Simulation summary

Within HSE06, a near-interfacial C_i defect in the Al₂O₃-on-4H-SiC(0001) structure (4.4 Å into 4H-SiC from interface 1 (Si-face (0001), Al₂O₃/4H-SiC), 1 C + 2 Si bonds at q = +2, 1 C + 3 Si bonds at q = -2) (remark: one site in one model; this method missed its lab check; includes rebonding) is found to have a fixed-geometry 0 → -1 level above the valence-band edge of 4H-SiC of 3.32 eV, a lattice relaxation energy following the vertical 0 → -1 transition of 1.07 eV, a fixed-geometry -1 → 0 level above the valence-band edge of 4H-SiC of 1.28 eV, a lattice relaxation energy following the vertical -1 → 0 transition of 0.97 eV and a 1D configuration coordinate offset ΔQ, charge states 0/-1 of 5.3 amu^½ Å.
a Si vacancy near the SiO₂/4H-SiC(112̄0) interface (at a depth of 6.8 Å in the 4H-SiC from interface 1, site bound to 4 C) was studied in HSE06 (remark: one site in one model; the defect moves or rebonds away from this site; this method missed its lab check), where its fixed-geometry +2 → +1 level above the valence-band edge of 4H-SiC equals 1.56 eV, its lattice relaxation energy following the vertical +2 → +1 transition equals 0.35 eV, its fixed-geometry +1 → +2 level above the valence-band edge of 4H-SiC equals 0.83 eV, its lattice relaxation energy following the vertical +1 → +2 transition equals 0.37 eV and its 1D configuration coordinate offset ΔQ, charge states +2/+1 equals 0.7 amu^½ Å.